Compound	Space group	Case	Functional	Total magnetic moment change ΔM upon vacancy formation [μ_B]
Ti9Mo6N14	P63/mcm	neutral N vacancy	r²SCAN	0.00